Calculations on TiAg$_{2}$SrF$_{8}$ (P2/m, No. 10) with r²SCAN yield a V$_{zz}$ at the Ag nucleus of 10.5 ×10²¹ V/m², a η of the EFG at Ag of 0.00, a V$_{zz}$ at the Sr nucleus of -8.12 ×10²¹ V/m², a η of the EFG at Sr of 0.67, a magnitude of the Sr quadrupole coupling constant of 59.9 MHz and a frequency of the uppermost Sr NQR line of 9.61 MHz.
Calculations on Ba2SnBiSb (Pmmn) with r2SCAN+rVV10 yield a V$_{zz}$ at the Bi nucleus of -102 ×10²¹ V/m², a η of the EFG at Bi of 0.30, a magnitude of the Bi quadrupole coupling constant of 1040 MHz, a frequency of the uppermost Bi NQR line of 172 MHz, a V$_{zz}$ at the Sb nucleus of 35.5 ×10²¹ V/m² and a η of the EFG at Sb of 0.47.
Calculations on Pd2Cu4Au3 (C2/m) with r²SCAN yield a V$_{zz}$ at the Pd nucleus of 2.47 ×10²¹ V/m², a η of the EFG at Pd of 0.42, a magnitude of the Pd quadrupole coupling constant of 39.5 MHz and a frequency of the uppermost Pd NQR line of 11.5 MHz.
Calculations on monoclinic Tb2FeSi2 (C2/m) with r²SCAN yield a V$_{zz}$ at the Fe nucleus of -3.06 ×10²¹ V/m² and a η of the EFG at Fe of 0.76.
Calculations on LaPdPt2 (P4/mmm) with r²SCAN yield a V$_{zz}$ at the La nucleus of -4.42 ×10²¹ V/m², a η of the EFG at La of 0.00, a magnitude of the La quadrupole coupling constant of 22.0 MHz, a frequency of the uppermost La NQR line of 4.72 MHz, a V$_{zz}$ at the Pd nucleus of -11.2 ×10²¹ V/m² and a η of the EFG at Pd of 0.00.
Calculations on RuNiLaB$_{2}$ (I-4m2, No. 119) with r²SCAN yield a V$_{zz}$ at the La nucleus of -20.3 ×10²¹ V/m², a η of the EFG at La of 0.00, a magnitude of the La quadrupole coupling constant of 101 MHz, a frequency of the uppermost La NQR line of 21.7 MHz, a V$_{zz}$ at the Ni nucleus of 2.29 ×10²¹ V/m² and a η of the EFG at Ni of 0.00.
Calculations on Ca2MgNi4As3 (P-4m2) with r²SCAN yield a V$_{zz}$ at the Ca nucleus of 1.24 ×10²¹ V/m², a η of the EFG at Ca of 0.75, a magnitude of the Ca quadrupole coupling constant of 1.22 MHz, a frequency of the uppermost Ca NQR line of 0.246 MHz, a V$_{zz}$ at the Mg nucleus of -0.10 ×10²¹ V/m² and a η of the EFG at Mg of 0.00.
With r²SCAN, we obtain for Mg$_{4}$P$_{6}$N$_{12}$Se (I-43m, No. 217) a V$_{zz}$ at the Mg nucleus of -0.076 ×10²¹ V/m², a η of the EFG at Mg of 0.00, a magnitude of the Mg quadrupole coupling constant of 0.368 MHz, a frequency of the uppermost Mg NQR line of 0.110 MHz, a V$_{zz}$ at the P nucleus of -0.87 ×10²¹ V/m² and a η of the EFG at P of 0.00.
With r²SCAN, we obtain for ordered Sn$_{0.5}$Ge$_{0.5}$O$_{2}$ (I4$_{1}$md, No. 109) a V$_{zz}$ at the Sn nucleus of 8.27 ×10²¹ V/m², a η of the EFG at Sn of 0.42, a V$_{zz}$ at the Ge nucleus of 6.80 ×10²¹ V/m², a η of the EFG at Ge of 0.39, a magnitude of the Ge quadrupole coupling constant of 32.2 MHz and a frequency of the uppermost Ge NQR line of 5.31 MHz.
Calculations on K2SnBr6 (P21/c) with r2SCAN+rVV10 yield a V$_{zz}$ at the K nucleus of 0.52 ×10²¹ V/m², a η of the EFG at K of 0.83, a magnitude of the K quadrupole coupling constant of 0.758 MHz, a frequency of the uppermost K NQR line of 0.420 MHz, a V$_{zz}$ at the Sn nucleus of -0.88 ×10²¹ V/m² and a η of the EFG at Sn of 0.32.
Calculations on AlZn$_{3}$La$_{2}$Ge$_{4}$ (P-4m2, No. 115) with r²SCAN yield a V$_{zz}$ at the La nucleus of 0.38 ×10²¹ V/m², a η of the EFG at La of 0.75, a magnitude of the La quadrupole coupling constant of 1.89 MHz, a frequency of the uppermost La NQR line of 0.382 MHz, a V$_{zz}$ at the Al nucleus of -2.06 ×10²¹ V/m² and a η of the EFG at Al of 0.00.
Calculations on ZrRhSr$_{2}$O$_{6}$ (P-1, No. 2) with r²SCAN yield a V$_{zz}$ at the Zr nucleus of 0.80 ×10²¹ V/m², a η of the EFG at Zr of 0.76, a magnitude of the Zr quadrupole coupling constant of 3.39 MHz and a frequency of the uppermost Zr NQR line of 0.932 MHz.